First-principles data

| Formula | Case | Functional | Remark | Result |
|---|---|---|---|---|
| gaseous BMeBr2⁻ | doublet, anion of: dibromo(methyl)borane | ωB97X-D3(BJ) | - | zero point energy (ZPE) 1.115 eV; lowest vibrational frequency in the harmonic approximation 140 cm^-1; highest ν_harm 3102 cm^-1 |
| gaseous RuCp2⁺ | doublet, cation of: bis(cyclopentadienyl)ruthenium | ωB97X-D3(BJ) | - | zero point energy (ZPE) 4.664 eV |
| gaseous AsHMe | name: hydrido(methyl)arsenic | ωB97X-D3(BJ) | - | zero point energy (ZPE) 1.183 eV; lowest vibrational frequency in the harmonic approximation 202 cm^-1; highest ν_harm 3171 cm^-1 |
| gaseous W(C2H4)(CO)5⁻ | doublet, anion of: pentacarbonyl(ethylene)tungsten | ωB97X-D3(BJ) | the ion is at best metastable | zero point energy (ZPE) 2.517 eV |
| gaseous PtH2⁻ | doublet, anion of: platinum dihydride | ωB97X-D3(BJ) | - | zero point energy (ZPE) 0.272 eV |
| gaseous NbF2Cl⁺ | doublet, cation of: chlorodifluoroniobium | ωB97X-D3(BJ) | - | zero point energy (ZPE) 0.154 eV |
| gaseous Cu(N2)⁻ | singlet, anion of: (dinitrogen)copper | ωB97X-D3(BJ) | - | zero point energy (ZPE) 0.159 eV |
| gaseous ScHCl2 | name: dichlorohydridoscandium | ωB97X-D3(BJ) | - | zero point energy (ZPE) 0.202 eV |
| gaseous SiFI3 | name: fluorotriiodosilane | ωB97X-D3(BJ) | - | zero point energy (ZPE) 0.172 eV; lowest vibrational frequency in the harmonic approximation 73 cm^-1; highest ν_harm 907 cm^-1 |
| gaseous Co(EtCp)H⁺ | triplet, rearranged, cation of: (ethylcyclopentadienyl)hydridocobalt | ωB97X-D3(BJ) | - | zero point energy (ZPE) 4.142 eV |
| gaseous SiI4⁻ | doublet, anion of: silicon tetraiodide | ωB97X-D3(BJ) | - | zero point energy (ZPE) 0.087 eV; lowest vibrational frequency in the harmonic approximation 33 cm^-1; highest ν_harm 364 cm^-1 |
| gaseous PtBr(CO)2 | name: bromodicarbonylplatinum | ωB97X-D3(BJ) | - | zero point energy (ZPE) 0.440 eV; lowest vibrational frequency in the harmonic approximation 40 cm^-1; highest ν_harm 2214 cm^-1 |
| gaseous Hf(OH)2⁺ | doublet, cation of: dihydroxohafnium | ωB97X-D3(BJ) | - | zero point energy (ZPE) 0.711 eV; lowest vibrational frequency in the harmonic approximation 163 cm^-1; highest ν_harm 3916 cm^-1 |
| gaseous SnCl2(OH) | name: dichloro(hydroxo)tin | ωB97X-D3(BJ) | - | zero point energy (ZPE) 0.415 eV; lowest vibrational frequency in the harmonic approximation 98 cm^-1; highest ν_harm 3864 cm^-1 |
| gaseous AlCl2(OiPr)⁺ | doublet, cation of: dichloro(isopropoxo)aluminium | ωB97X-D3(BJ) | - | zero point energy (ZPE) 2.709 eV |
| gaseous IrCl3⁺ | doublet, cation of: iridium trichloride | ωB97X-D3(BJ) | a ground state's spin is unsure | zero point energy (ZPE) 0.102 eV |